First-principles data

Compound & Symmetry & Functional & Result \\
\hline
K$_{2}$IrTe$_{3}$O$_{12}$ & C2/m & DFT (r2SCAN) & nearest neighbours (Te–O) 1.87 Å; nearest neighbours (Ir–O) 1.97 Å; nearest neighbours (K–O) 2.86 Å \\
Ag$_{2}$Ni$_{2}$RhO$_{6}$ & C2/m & r2SCAN+U & nearest neighbours (Ni–O) 1.92 Å; nearest neighbours (Rh–O) 1.97 Å; nearest neighbours (Ag–O) 2.06 Å \\